Simulation summary

Ti<sub>4</sub>Fe in No. 87 by r²SCAN => energy of formation -0.06 eV per atom
W<sub>2</sub>MoSi<sub>2</sub> in No. 127 by GGA-PBEsol => bulk modulus 258 GPa
Ag<sub>3</sub>NbSe<sub>3</sub>Te in No. 160 by HSE => volume 31.5 Å³ per atom
Li<sub>9</sub>NSe<sub>3</sub> in No. 221, lattice fixed to that of Li<sub>9</sub>NS<sub>3</sub> by HSE06+BSE => reflectance at 589 nm 17.16 %, refractive index at 589 nm 2.414
ordered Ge<sub>1.5</sub>Si<sub>1.5</sub>N<sub>4</sub> in No. 146, ε_[0001] = +1.5%, uniaxial by HSE => theoretical smallest direct gap 4.780 eV, energy relative to the unstrained cell 3.122 meV/atom, uniaxial stress, positive in tension 6.687 GPa
Hf<sub>3</sub>TiS<sub>4</sub>Se<sub>4</sub> in No. 164, under biaxial strain of +0.5% in the (0001) plane by r²SCAN+D3(BJ) => energy relative to the unstrained cell 0.425 meV/atom, mean in-plane stress, positive in tension 0.778 GPa
V10CuAu in C2/m, +1.5% shear strain between [010] and [100] by HSE => theoretical band gap 0.00 eV
MnGa<sub>2</sub>Al<sub>6</sub> in No. 189 by GGA-PBEsol => energy of formation -0.08 eV per atom